compound & symmetry & case & theory & result \\
\hline
rocksalt niobium(IV) carbide & Fm3̄m & +2.25% uniaxial strain along [111] & MEAM (force field) & energy relative to the unstrained cell 8.266 meV/atom; uniaxial stress, positive in tension 10.00 GPa \\
CsCl-type KH & Pm-3m & -2.4% biaxial strain in the (001) plane & optPBE-vdW & energy relative to the unstrained cell 4.470 meV/atom; mean in-plane stress, positive in tension -1.426 GPa \\